Simulation summary

Q: What does ωB97M-V/SMD//B3LYP-D4 with no outer waters give for aqueous [Fe(C3H4N2)2(OH)(H2O)3]²⁺ (octahedral, sextet, ligand bound by 2 ring N, protonated at ring N ×2; ligand, in any protonation state: pyrazole)?
A: The intrinsic atomic orbital (IAO) charge of the Fe atom is 1.88 e, the mean intrinsic atomic orbital charge per pyrazole ligand is 0.17 e, the mean q_IAO per H₂O ligand is 0.11 e, the hydroxo ligand charge q(OH) from IAO population analysis is -0.56 e, the highest IAO charge on any H atom is 0.442 e and the spin population ρs(Fe) is 4.29.